Simulation summary

hydroxylated (101) face of α-cristobalite SiO₂ with 4.9 OH nm⁻² present as single silanols, band of the Hf-O stretch of OH bonded to Hf (mixed with the bend of OH bonded to Hf; the 2nd highest in wavenumber of 3 such; one mode per cell) at the reacting site before the step Hf-O-H* + AlMe3 → Hf-O-AlMe2* + CH4 (earlier: HfCl4 binds at O-H and loses Cl as HCl, then H2O replaces the grafted group's Cl with OH, releasing HCl (three times)), cell area 1.6 nm² by r²SCAN+rVV10 (remark: such values missed their lab check in r2SCAN+rVV10; less sure, as it couples to atoms that were held) => harmonic vibrational wavenumber ν̃ 616 cm^-1
pyridine adsorbed on GaN(10-10), with one NH2 on each top Ga and one H on each top N, coverage 1.01 per nm², intact by rev-vdW-DF2//r²SCAN+rVV10 (remark: not checked against measurements) => adsorbate binding energy E_b (more negative = stronger binding) -0.43 eV
ZnTe, point defect As_Te, 1E20 defects/cc, defect charge -1, free-carrier scattering off by PBEsol (partly with r²SCAN force constants) + T-matrix and Boltzmann transport (remark: the same calculation in r2SCAN missed its lab check on dopants that give free carriers; the defect's scattering is probably a little low) => κ_L at 200 K 30.4 W/mK, κ_L at 400 K 13.6 W/mK, κ_L at 600 K 8.08 W/mK
bare Pd(111), C atom (in C2H6Al; bonded to 3 H and Al) of the adsorbed product of the step AlMe3 → AlMe2* + Me*, coverage 0.95 per nm² by RPBE ΔSCF on r²SCAN+rVV10 geometries (remark: not checked against measurements; the product may have lower forms) => ΔBE(C 1s) vs. C bonded to 3 H and Al in AlMe3(g) (adsorbate-free surface work function added) -0.99 eV
AlTiN₂ [No. 141], interstitial Cd diffusion, alloy with an ordered atomic arrangement by r2SCAN meta-GGA (remark: not checked against measurements; a lower, disordered structure isn't counted) => migration barrier E_m (∥ [100]) 2.00 eV, migration barrier in all three dimensions 2.59 eV, solution energy at the highest saddle point, relative to bulk Cd 14.49 eV
single Cl-for-O substitution in an amorphous oxide with cation composition In:Ga:Zn = 5:1:6, Fermi level at the conduction band edge, reference states ½Cl₂ and ½O₂, oxygen site with original nearest neighbors Ga (1.82 Å) and In (2.13, 2.19 Å) by HSE06 (relaxed in HSE06) (remark: a learned potential made the glass; not checked against measurements; one site in one model; the ion has left its site, so it's more like an interstitial near a neutral vacancy; includes a lasting rearrangement of the glass) => defect formation energy, q = -1 3.77 eV
Ia-3 phase of In₂O₃ with molybdenum incorporated at 3.12% of its indium sites (9.5×10²⁰ dopants per cm³), neutral dopant in a periodic supercell, site coordinated by 6 O, undoped r2SCAN lattice parameters, site symmetry -3, without SOC by r2SCAN meta-GGA (remark: the same calculation in HSE06 missed its lab check; another form is close in energy, and other methods may prefer it; dopant states pin the Fermi level, so the carrier count is an estimate) => rigid-band blue shift of the absorption edge of the undoped host at the same electron density 0.539 eV, electron effective mass from the plasma frequency (undoped host, rigid bands, same n) 0.281 mₑ, unscreened plasma frequency ħω_p (rigid-band model of the undoped host, same electron density) 1.01 eV
fluorinated monoclinic HfO2(-111), with 18.3 F per nm², surface Hf atom (bonded to 3 O and 4 F, and to F of the adsorbate; 2.2 Å below the adsorbate-free surface's top heavy atom) beside intact adsorbed WF6, coverage 0.76 per nm² by HSE06 ΔSCF on r²SCAN+rVV10 geometries (remark: its lab check passed, but had no case like this; the surface is metastable, as it has a lower form; its calibration, in a metal, may not carry over; a bond of the surface opens; less sure for a transition metal in a compound) => Hf 4f7/2 BE (vs. E_vac of the adsorbate-free surface, one-point calibration to experiment) 25.03 eV
gaseous P(iPr)3, name: triisopropylphosphine by ωB97M-V//ωB97X-D3(BJ) => energy of the relaxed cation relative to the cation at the neutral geometry -0.64 eV
amorphous Ga-Zn mixed oxide with a molar Ga-to-Zn ratio of 1:1, Zn atom (neighbours O at 1.90, 1.90, 2.10 and 2.19 Å; nearest metal Zn at 3.05 Å; 4.84 Å from the defect) at an O vacancy holding one H (charge 0; as H on metal; the missing O was bonded to 1 Ga and 3 Zn; nearest metals Zn at 1.8 Å, Zn at 1.9 Å, Ga at 1.9 Å, Ga at 2.9 Å and Zn at 3.0 Å) by r2SCAN meta-GGA (remark: a learned potential made the glass; it may ionize in a larger cell; this form is never the stable one in HSE06) => s-orbital spin population in the atom's PAW sphere 0.008 electrons, p contribution to the atom's net spin in its projector augmented-wave (PAW) sphere 0.002 electrons, atomic d spin population ρ_d within the PAW radius 0.001 electrons
beta-Ga₂O₃ [No. 12], point defect Os_Ga, charge +2, spin 3/2, on the Ga site with 6 O at a mean 2.00 Å, about Cs symmetry, nucleus: Os with 6 O at 1.92 to 2.00 Å, part of the defect and with the most spin by HSE06 hybrid DFT (remark: transition-metal guests' couplings missed their lab check; the orbital term is left out, and may be large; the isotropic part lacks core polarization; in a test radical the isotropic part was over 25% off the all-electron value) => axial part b of the ¹⁸⁹Os hyperfine interaction (A∥ = a_iso + 2b) 1.72 MHz
Si(110), with one H on each top Si atom, ordered monolayer of the alkyne C6H10 (Si-H* + R-C≡CH → Si-CH=CHR*, R = butyl), 3.19 molecules per nm², 2 per cell by rev-vdW-DF2 (remark: not checked against measurements) => energy change per molecule on reaction of the gas with the uncoated surface (negative if energy is released) -2.31 eV, SAM formation energy per area vs the unfunctionalized surface and gas-phase precursor (favorable when negative) -7.4 eV/nm²
isolated slab with 6 metal-atom layers built from bulk P21/c Hf₀.₅Zr₀.₅O₂ in the (1̄11) orientation, layer-ordered Hf/Zr, no adsorbates, 1 Ba on Hf sites with 1 O vacancy per 44 Å² cell, dopants in the middle layers by r²SCAN on r²SCAN+rVV10 geometries (remark: not checked against measurements) => doping energy per Ba atom, rock-salt BaO source and m-HfO₂ sink 1.964 eV per Ba, magnitude of the dopant-induced change in the vacuum potential step across the slab 0.26 eV
La-substituted cubic SrTiO₃ (Pm-3m) ([La] = 6.2×10²⁰ cm⁻³, 3.7% of Sr sites), without spin-orbit coupling, periodic arrangement of neutral dopant atoms, undoped bulk r2SCAN cell dimensions by LAK on r²SCAN geometries (remark: the same calculation in HSE06 missed its lab check; forms that distort the whole host were lower) => calculated energy gap change of the dopant-free host with an equal number of excess electrons in a homogeneous neutralizing background 0.053 eV, optical mass of the pristine host at the same free-electron density with compensating jellium 0.750 mₑ, bare plasma frequency ω_p of the dopant-free host with equally many electrons in jellium 1.07 eV
non-crystalline Hf₂Si₂O₅N₂, reaction Si-O + HCl → Si-Cl + H-O of one molecule with one Si-O bond, at one 1.6 Å bond picked for a low transition state and for a low product, with the attacked Si bonded to 3 O and 1 N, and the leaving O to 1 Si and 1 Hf at an angle of 137° to the bond by r²SCAN+rVV10 (remark: barely checked against measurements; a learned potential made the glass; probably about 0.2 eV too low, to judge by coupled cluster on molecules; the search is unsure in glasses with a metal; includes the molecule's move from another atom, where it may react more easily; the attacked bond doesn't fully break; a higher saddle may lie on the way) => barrier height from the molecule's lowest-energy configuration adjacent to the bond 0.39 eV
Si transport along the Σ7 symmetric tilt grain boundary of fcc Ir (boundary plane (321), tilt axis [1̄11]) by RPBE (remark: the same calculation in r2SCAN missed its lab check) => segregation energy relative to the most stable site in bulk Ir (negative = favourable) -0.89 eV
bare TiN(100), surface Ti atom (bonded to 5 N, and to Cl of the adsorbate; level with the adsorbate-free surface's top heavy atom; one of 3 alike) beside intact adsorbed GaCl3, coverage 0.86 per nm² by PBEsol ΔSCF on r²SCAN+rVV10 geometries (remark: its lab check passed, but had no case like this; partly dissociated, with a bond stretched by over 18%; its calibration, in a metal, may not carry over; at best metastable, as a reacted form is lower) => Ti 2p3/2 core-level binding energy relative to E_F (calibrated against one experimental peak) 454.99 eV
amorphous In-Zn mixed oxide with a molar In-to-Zn ratio of 5:1, O atom (neighbours In at 2.06 Å (which has 5 O), In at 2.09 Å (4 O), In at 2.10 Å (5 O); 2.63 Å from the defect) at interstitial H (charge -1; as H on metal; nearest metals Zn at 1.8 Å, In at 2.0 Å, In at 3.3 Å, In at 3.3 Å and In at 3.4 Å) by HSE06 on r²SCAN geometries (remark: such values missed their lab check; a learned potential made the glass; usually not the lowest form at this charge) => C_Q (e²qQ/h) of ¹⁷O 4.76 MHz, asymmetry η_Q of the quadrupole coupling tensor 0.16
Rh [No. 225], cleavage fracture on a (111) plane decorated with Au_Rh substitutional defects, gold sheet concentration 4.0/nm², equivalent to 1 in every 4 primitive planar cells, neutral supercell, split at an interlayer distance of 2.19 Å by r2SCAN meta-GGA (remark: r2SCAN probably overstates the clean faces' magnetism) => cleavage stress σ at an opening of 0.25 Å (unrelaxed) 25.8 GPa, cleavage stress σ at an opening of 0.45 Å (unrelaxed) 30.1 GPa, cleavage stress σ at an opening of 0.65 Å (unrelaxed) 28.0 GPa, cleavage stress σ at an opening of 0.9 Å (unrelaxed) 22.8 GPa, cleavage stress σ at an opening of 1.4 Å (unrelaxed) 12.7 GPa, cleavage stress σ at an opening of 2.2 Å (unrelaxed) 4.20 GPa
TiSi₂ [No. 70], random substitution of titanium by chromium, 36% of Ti sites or 11.9 defects per 100 total sites, initial magnetic moments parallel by r²SCAN on PBEsol geometries (remark: this functional tends to overestimate metals' moments) => average local moment magnitude 0.10 μB, maximum absolute atomic magnetic moment 1.36 μB
alpha-Al2O3 [R-3c], Cl on O's site next to N on O's site, charge +1, spin 1/2, about C1 symmetry, nucleus: O with 4 Al at 1.86 to 2.00 Å, 2.64 Å from the atom with the most spin by HSE06 hybrid DFT => ¹⁷O HFC principal value A_ii (lowest in magnitude) -8.56 MHz, ¹⁷O HFC principal value A_ii (second largest in magnitude) -8.58 MHz, largest-magnitude principal value of the ¹⁷O hyperfine tensor -28.8 MHz, core spin-polarisation contribution to A_iso(¹⁷O) 5.19 MHz
lone Ti adatom on bare wurtzite ZnO(101̄0) by HSE06//r²SCAN+rVV10 (remark: the same calculation in r2SCAN+rVV10 missed its lab check on barriers; the adatom is metastable, as it's lower once it enters or rearranges the surface; it may sink or react before it hops; the program warned about an electronic state) => lowest hopping diffusion barrier 0.681 eV
Si diffusing along the (202̄1)[12̄10] STGB of hcp Ru by RPBE (remark: the same calculation in r2SCAN missed its lab check) => E_m of the Si–vacancy complex on Ru sites, ∥ [12̄10] 1.15 eV, E_m of the Si–vacancy complex on Ru sites, ∥ [101̄4̄] 2.31 eV
an O vacancy near the interface of amorphous La2O3 on amorphous HfO2, 1.2 Å into the amorphous La2O3 from interface 1, at a site bonded to 1 Hf + 3 La by HSE06 hybrid DFT (remark: one site in one model; this method missed its lab check) => (+1/0) charge transition level above the VBM of amorphous La₂O₃ 3.62 eV, conduction band minimum of amorphous La₂O₃ minus the (+1/0) charge transition level 1.10 eV, (+1/0) charge transition level above the VBM of amorphous HfO₂ 4.31 eV, conduction band minimum of amorphous HfO₂ minus the (+1/0) charge transition level 1.25 eV